Computed values

## carbon at the symmetric [1-10] tilt boundary Σ3 (112) of fcc iridium, 1.38 solute atoms/nm²
PBEsol results
remark: the same calculation in r2SCAN missed its lab check
segregation energy at the most favorable segregation site, referenced to the lowest-energy bulk Ir site (negative means segregation is favorable): -1.12 eV